We ran HSE06 on N on O's site next to S on O's site in wurtzite ZnO (P63mc) (charge +2, spin 1/2, about C1 symmetry, nucleus: Zn with 3 O at 1.95 to 1.97 Å and 1 N at 2.05 Å, 2.05 Å from the atom with the most spin) (remark: the isotropic part lacks core polarization) and found that its ⁶⁷Zn isotropic hyperfine interaction A_iso is -9.84 MHz and its Zn-67 anisotropic HFCC A_dip (A∥ = A_iso + 2A_dip) is 1.12 MHz.